First-principles data

HSE run on TaAlN2 (P6_3/mmc, No. 194) finished: K_HSE06 = 329 GPa, modulus of rigidity from HSE06 = 259 GPa, modulus of elasticity (HSE06) = 616 GPa
HSE run on K2Dy2Cu4Sc2S9 (C2/m) finished: K_HSE06 = 61 GPa, modulus of rigidity from HSE06 = 36 GPa, modulus of elasticity (HSE06) = 91 GPa
HSE run on ordered Mg0.5Zn0.5SiO3 (R3, No. 146) finished: K_HSE06 = 256 GPa, modulus of rigidity from HSE06 = 156 GPa, modulus of elasticity (HSE06) = 389 GPa
HSE run on SnIr2Sb4Te (Pnnm, No. 58) finished: K_HSE06 = 109 GPa, modulus of rigidity from HSE06 = 68 GPa, modulus of elasticity (HSE06) = 169 GPa
HSE run on Al2O3 (Pna21) finished: K_HSE06 = 223 GPa, modulus of rigidity from HSE06 = 115 GPa, modulus of elasticity (HSE06) = 295 GPa [measured: Al2O3 (R-3c): Young's modulus 380 GPa (FP fiber); Al2O3 (corundum, R-3c): shear modulus 162 GPa; Al2O3 (phase not stated): bulk modulus 257 GPa (ceramic)]
HSE run on cubic BaSnO3 (Pm-3m) finished: K_HSE06 = 160 GPa, modulus of rigidity from HSE06 = 102 GPa, modulus of elasticity (HSE06) = 253 GPa [measured: bulk modulus 146 GPa (cubic, ceramic), shear modulus 99.9 GPa (cubic, ceramic), Young's modulus 244 GPa (ceramic, 298 K, 95% dense)]
HSE run on Sc2Hf3Ir3Cu2Sn2Sb3 (R3m) finished: K_HSE06 = 134 GPa, modulus of rigidity from HSE06 = 74 GPa, modulus of elasticity (HSE06) = 188 GPa